DFT results

ωB97M-V//r2SCAN+rVV10 with a CCSD(T) cluster correction gives the reaction O-H* + SiMe2(tBu)(NMe2) → O-SiMe2(tBu)* + HNMe2 (SiMe2(tBu)(NMe2) = (tert-butyl)(dimethylamino)dimethylsilane) on methylated amorphous SiO2 as a model for SiOCH, with 2.8 Si–CH3 nm⁻² and 1.4 OH nm⁻² (1.45 nm² periodic slab model) (remark: r2SCAN+rVV10 missed its lab check on barriers; one patch of a glass that a learned potential made; the slab may have a lower form) an apparent activation energy relative to the separated reactants of -0.33 eV.